InAlTe2 [C2/m] was studied in LDA, where its hole mass (harmonic mean over directions) equals 0.747 m_e.
BaAg2SiSe3S [Cm] was studied in PBEsol, where its hole mass (harmonic mean over directions) equals 0.406 m_e, its highest zone-centre vibration of the computed cell equals 488.5 cm⁻¹ and its energy of mixing from BaAg2SiSe4 and BaAg2SiS4 in the I-42m structure equals 3.833 meV/atom.